{"compound": "CrPt₅", "space_group": "P4/mmm", "method": "PET-OMat-S (machine-learned potential)", "remark": "without LO-TO splitting", "highest phonon wavenumber at q = 0 (without LO–TO splitting) [1/cm]": 259}
{"compound": "C₇H₁₀NO₅P", "space_group": "P1̄", "method": "PET-OMAD-S+D3(BJ) (machine-learned potential)", "remark": "without LO-TO splitting", "highest phonon wavenumber at q = 0 (without LO–TO splitting) [1/cm]": 3137}
{"compound": "Ca₂Cr₂O₅", "space_group": "P4/mmm", "method": "MACE-MPA-0 (machine-learned potential)", "remark": "not the ground state; without LO-TO splitting", "highest phonon wavenumber at q = 0 (without LO–TO splitting) [1/cm]": 680}
{"compound": "Ga3Al5N7As", "space_group": "R3m", "method": "MACE-MPA-0 (machine-learned potential)", "remark": "without LO-TO splitting", "highest phonon wavenumber at q = 0 (without LO–TO splitting) [1/cm]": 789}
{"compound": "Li₂ThAs₂", "space_group": "P3̄m1", "method": "DFT (PBEsol)", "remark": "without LO-TO splitting", "highest phonon wavenumber at q = 0 (without LO–TO splitting) [1/cm]": 349}
{"compound": "V₈Re", "space_group": "I4/mmm", "method": "DFT (PBEsol)", "remark": "without LO-TO splitting", "highest phonon wavenumber at q = 0 (without LO–TO splitting) [1/cm]": 299}
{"compound": "K₂NaUI₆", "space_group": "Fm3̄m", "method": "SevenNet-0 (machine-learned potential)", "remark": "without LO-TO splitting", "highest phonon wavenumber at q = 0 (without LO–TO splitting) [1/cm]": 137}
{"compound": "Fe₄AuGeC₂", "space_group": "P6̄m2", "method": "SevenNet-0 (machine-learned potential)", "remark": "without LO-TO splitting", "highest phonon wavenumber at q = 0 (without LO–TO splitting) [1/cm]": 550}
{"compound": "CaOsF₆", "space_group": "R3̄m", "method": "r2SCAN meta-GGA", "remark": "without LO-TO splitting", "highest phonon wavenumber at q = 0 (without LO–TO splitting) [1/cm]": 660}
{"compound": "ordered Ga₀.₂Al₀.₈P₀.₂As₀.₈", "space_group": "Imm2", "method": "PET-OMAD-S (machine-learned potential)", "remark": "without LO-TO splitting", "highest phonon wavenumber at q = 0 (without LO–TO splitting) [1/cm]": 419}
{"compound": "Sr4CaZn", "space_group": "P4/mmm", "method": "DFT (PBEsol)", "remark": "without LO-TO splitting", "highest phonon wavenumber at q = 0 (without LO–TO splitting) [1/cm]": 129}
{"compound": "Al₃Y₃AgCuHg", "space_group": "P6̄", "method": "PET-MAD-S 1.6 (machine-learned potential)", "remark": "without LO-TO splitting", "highest phonon wavenumber at q = 0 (without LO–TO splitting) [1/cm]": 286}
{"compound": "Zr₃NbMg₂C₂", "space_group": "P3m1", "method": "MACE-MPA-0 (machine-learned potential)", "remark": "without LO-TO splitting", "highest phonon wavenumber at q = 0 (without LO–TO splitting) [1/cm]": 474}
{"compound": "Cs₂AgSnBr₅Cl", "space_group": "I4mm", "method": "PET-OMAD-S (machine-learned potential)", "remark": "without LO-TO splitting", "highest phonon wavenumber at q = 0 (without LO–TO splitting) [1/cm]": 206}
{"compound": "Mg₅AgIn", "space_group": "P4/mmm", "method": "MACE-MPA-0 (machine-learned potential)", "remark": "without LO-TO splitting", "highest phonon wavenumber at q = 0 (without LO–TO splitting) [1/cm]": 233}
{"compound": "Ga₆In₂N", "space_group": "Fm3̄m", "method": "PET-OMat-S (machine-learned potential)", "remark": "without LO-TO splitting", "highest phonon wavenumber at q = 0 (without LO–TO splitting) [1/cm]": 129}
{"compound": "B₆NSb₅", "space_group": "Pmm2", "method": "DFT (PBEsol)", "remark": "without LO-TO splitting", "highest phonon wavenumber at q = 0 (without LO–TO splitting) [1/cm]": 906}
{"compound": "Ta₇Pd₆", "space_group": "R3̄m", "method": "DFT (PBEsol)", "remark": "without LO-TO splitting", "highest phonon wavenumber at q = 0 (without LO–TO splitting) [1/cm]": 338}
{"compound": "orthorhombic NaTaO3", "space_group": "Pnma", "method": "DFT (PBEsol)", "remark": "without LO-TO splitting", "highest phonon wavenumber at q = 0 (without LO–TO splitting) [1/cm]": 937}
{"compound": "Be₂Hf", "space_group": "P6/mmm", "method": "PET-MAD-S 1.6 (machine-learned potential)", "remark": "without LO-TO splitting", "highest phonon wavenumber at q = 0 (without LO–TO splitting) [1/cm]": 583}
{"compound": "Ta₂NbS₄", "space_group": "Pm", "method": "PET-MAD-S 1.6 (machine-learned potential)", "remark": "without LO-TO splitting", "highest phonon wavenumber at q = 0 (without LO–TO splitting) [1/cm]": 399}
{"compound": "UBi₂O₆", "space_group": "P3̄m1", "system": "ε_biax = +1.5% in the (0001) plane", "method": "r2SCAN meta-GGA", "remark": "without LO-TO splitting", "highest phonon wavenumber at q = 0 (without LO–TO splitting) [1/cm]": 645}
{"compound": "AsNi₂GaO₆", "space_group": "R3", "method": "DFT (PBEsol)", "remark": "without LO-TO splitting", "highest phonon wavenumber at q = 0 (without LO–TO splitting) [1/cm]": 635}
{"compound": "TiAgGa", "space_group": "P6₃/mmc", "method": "MACE-MPA-0 (machine-learned potential)", "remark": "without LO-TO splitting", "highest phonon wavenumber at q = 0 (without LO–TO splitting) [1/cm]": 223}
{"compound": "CH3N3O2S", "space_group": "P-1", "system": "at 1 GPa", "method": "r2SCAN+D3(BJ)", "remark": "without LO-TO splitting", "highest phonon wavenumber at q = 0 (without LO–TO splitting) [1/cm]": 3191}
{"compound": "Ti₈AgAuAl₆", "space_group": "I4/mmm", "method": "MACE-MPA-0 (machine-learned potential)", "remark": "without LO-TO splitting", "highest phonon wavenumber at q = 0 (without LO–TO splitting) [1/cm]": 305}
{"compound": "Sr₅B₃O₉F", "space_group": "Cm", "method": "SevenNet-l3i5+D3(BJ) (machine-learned potential)", "remark": "without LO-TO splitting", "highest phonon wavenumber at q = 0 (without LO–TO splitting) [1/cm]": 1254}
{"compound": "Ag₃NbS₃Se", "space_group": "R3m", "method": "PET-OMat-S (machine-learned potential)", "remark": "without LO-TO splitting", "highest phonon wavenumber at q = 0 (without LO–TO splitting) [1/cm]": 380}
{"compound": "ScTiP₂", "space_group": "R3̄m", "method": "MACE-MPA-0 (machine-learned potential)", "remark": "without LO-TO splitting", "highest phonon wavenumber at q = 0 (without LO–TO splitting) [1/cm]": 362}
{"compound": "Ba2MgSe2F2", "space_group": "P-4m2", "method": "DFT (PBEsol)", "remark": "without LO-TO splitting", "highest phonon wavenumber at q = 0 (without LO–TO splitting) [1/cm]": 338}
{"compound": "Mn₃Ir₁₃", "space_group": "Amm2", "method": "DFT (PBEsol)", "remark": "not the ground state; without LO-TO splitting", "highest phonon wavenumber at q = 0 (without LO–TO splitting) [1/cm]": 236}
{"compound": "MgCl₂", "system": "2D form, -0.5% equibiaxial in-plane strain", "method": "DFT (PBEsol)", "remark": "without LO-TO splitting", "highest phonon wavenumber at q = 0 (without LO–TO splitting) [1/cm]": 400}